{"formula": "(11-20)-oriented hexagonal Sc2SeTe2 surface", "sg": "P-6m2, #187", "case": "4.4 Å film", "xc": "DFT-PBEsol", "E_vac − E_VBM [eV]": 5.03}
{"formula": "monoclinic AlGaB2N4", "sg": "Cm, #8", "xc": "DFT-PBEsol", "static dielectric constant κ": 10.5}
{"formula": "(1 1 1)-oriented cubic ceric oxide surface", "case": "9.3 Å film", "experiment": "CeO2 (Fm-3m): electron affinity 4 eV (from conduction band minimum versus vacuum)", "xc": "DFT-PBE", "electron affinity χ [eV]": 4.51}
{"formula": "trigonal Hf3SSe2Te3", "sg": "P3m1, #156", "xc": "rev-vdW-DF2", "density of states within about 0.4 eV of the Fermi energy [states/eV per atom]": 0.237}
{"formula": "tetragonal tungsten silicide", "sg": "I4/mmm, #139", "case": "vanadium substitutional on W, 20% V", "xc": "MS2", "density of states within about 0.4 eV of the Fermi energy [states/eV per atom]": 0.223}
{"formula": "monoclinic Sn4CuAu3", "sg": "C2/m, #12", "xc": "SevenNet-l3i5 (machine-learned potential)", "mean atomic volume [Å³ per atom]": 22.7}
{"formula": "rutile VO2", "sg": "P42/mnm", "case": "(001) surface, 7.0 Å film", "xc": "PBE+U", "remark": "doubtful", "electron affinity χ [eV]": 4.92}
{"formula": "monoclinic Nb3AsP2", "sg": "C2, #5", "xc": "DFT-PBE", "cell parameter a [angstrom]": 4.793, "b-axis lattice constant [angstrom]": 11.52, "c [angstrom]": 7.555, "conventional unit cell angle β [degrees]": 108.0}
{"formula": "(11-20)-oriented rhombohedral Mg4SSe3 surface", "sg": "R3m, #160", "case": "8.2 Å film", "xc": "DFT (LDA)", "mean NN distance [angstrom]": 2.450, "vertical distance between the film's topmost and bottommost nuclei [angstrom]": 6.609, "closest atom–atom distance [angstrom]": 2.346}
{"formula": "tetragonal germanium(IV) oxide", "case": "neutral Ge vacancy, 24-atom cell, O-rich", "xc": "DFT (LDA)", "ΔE_f [eV]": 6.13}
{"formula": "Ti2AgIn", "sg": "P4mm", "case": "(110) surface, 9.3 Å film", "xc": "revPBE", "remark": "doubtful: it includes the strain energy of another functional's geometry", "surface energy [J/m²]": 1.01}
{"formula": "hcp Cu", "sg": "P63/mmc", "xc": "optB88-vdW", "density of states within about 0.2 eV of the Fermi energy [states/eV per atom]": 0.324, "average v_F [10⁵ m/s]": 9.882}
{"formula": "tetragonal Al2NiTa", "sg": "I-4m2, #119", "xc": "PET-OMat-S (machine-learned potential)", "remark": "without LO-TO splitting", "ω_max(Γ) [cm⁻¹]": 367}
{"formula": "InGa2As3", "sg": "I-4m2", "case": "Sn substituting for In, 1 in 5", "xc": "PW91", "calculated gap between the highest occupied and lowest unoccupied levels [eV]": 0.000}
{"formula": "(1 1 0)-oriented tetragonal GaLi4Ni5 surface", "sg": "P4/m, #83", "case": "8.8 Å film", "xc": "DFT-PBE", "surface energy [J/m²]": 1.26}
{"formula": "monoclinic Zn3Cd2S5", "sg": "Cm, #8", "case": "neutral S vacancy (site 5 of 5), 30-atom cell", "xc": "DFT-PBE", "mean radial displacement of the defect's first coordination shell (positive outward) [angstrom]": -0.015, "largest displacement of a host atom [angstrom]": 0.713}
{"formula": "tetragonal CuSn2CaO4", "sg": "P4mm, #99", "xc": "DFT (LDA)", "calculated bandgap energy [eV]": 0.00}
{"formula": "(1 1 1)-oriented face-centered cubic nickel surface", "case": "10.0 Å film", "experiment": "Ni (Fm-3m): mean surface energy 2.28 J/m²", "xc": "EAM (force field)", "surface energy [J/m²]": 1.63}
{"formula": "Ba3CdFe2O6", "sg": "C2/m", "xc": "vdW-DF-cx", "formation energy [eV per atom]": -2.09}
{"formula": "tetragonal Mo3W4", "sg": "I4/mmm, #139", "case": "neutral W vacancy (next to 4 Mo and 4 W), 35-atom cell", "xc": "DFT-PBEsol", "density of states within about 0.4 eV of the Fermi energy [states/eV per atom]": 0.555}
{"formula": "orthorhombic tridymite (silicon(IV) oxide)", "sg": "C222_1, #20", "case": "(1 1 0)-oriented surface, 13.1 Å film", "experiment": "SiO2 (amorphous): electron affinity 0.9 eV (300 K, approximate)", "xc": "DFT-PBEsol", "electron affinity χ [eV]": 4.83}
{"formula": "Ga5N2P2As", "sg": "Cm", "case": "O substituting for N (site 1 of 2), 1 in 6", "xc": "DFT-r2SCAN", "density of states within about 0.4 eV of the Fermi energy [states/eV per atom]": 0.083}
{"formula": "monoclinic Hf4SSe6Te", "sg": "Pm, #6", "case": "neutral Se vacancy (site 2 of 6), 24-atom cell, from the pure elements", "xc": "PET-OMat-S+D3(BJ) (machine-learned potential)", "ΔE_f [eV]": 3.68}
{"formula": "(11-20)-oriented trigonal In3PAsSb surface", "sg": "P3m1, #156", "case": "4.3 Å film", "xc": "DFT-PBEsol", "mean NN distance [angstrom]": 2.572, "vertical distance between the film's topmost and bottommost nuclei [angstrom]": 3.199, "closest atom–atom distance [angstrom]": 2.487}